Compound & Space group & System & Functional & Result & observed \\
\hline
Ti$_{2}$Hf$_{2}$AsSb & I4mm, no. 107 & - & r2SCAN & lattice constant a 3.853 Å; lattice constant c 15.10 Å; density 9.620 g/cm³; mean distance to the nearest neighbour 2.748 Å; mean distance from As to its 9 nearest neighbours 2.753 Å & - \\
2H-molybdenum ditelluride & P6$_{3}$/mmc, no. 194 & +3.6% shear strain between [11-20] and [0001] & HISS+SOC & theoretical band gap 1.14 eV & unstrained MoTe2 (2H, P63/mmc): band gap 1.0 eV \\